Computed values

PBEsol (partly with r2SCAN force constants) + T-matrix and Boltzmann transport run on indium phosphide (InP), In-site Au (AuIn), charge state -2, free-carrier scattering neglected, defect concentration 1 × 10²⁰ cm⁻³ (remark: the same calculation in r2SCAN missed its lab check on dopants that give free carriers; the defect's scattering is probably a little low) finished: lattice thermal conductivity at 300 K (with only the defect's force-constant change) = 25.5 W/(m K)